Computed values

* Cu2Ti3CrS8 in R-3m, No. 166, neutral chromium antisite on the titanium site, 28 atoms/cell: r²SCAN (remark: not the ground state) density of states within about 0.4 eV of the Fermi level 0.281 states/eV per atom, largest spin moment on one atom 2.839 μB
* Zr2Ni12Si7 in P-3, Ge substituting for Si (6-fold site), 1 in 14: GGA-PBEsol density of states within about 0.4 eV of the Fermi level 0.534 states/eV per atom